First-principles data

Compound & Space group & Case & Theory & Result \\
\hline
wurtzite CdSe & - & under uniaxial strain of -0.5% in the [0001] direction & LDA & strain-induced change in total energy 0.161 meV/atom; applied uniaxial stress (σ > 0 for tension) -0.331 GPa \\
ordered W0.5Mo0.5 & Cmmm & (001) plane strained biaxially by -3.6% & WC & mean density of states in a window of roughly ±0.2 eV centred on EF 0.561 states/eV per atom; strain-induced change in total energy 69.74 meV/atom; mean in-plane normal stress in the tension-positive convention -21.17 GPa \\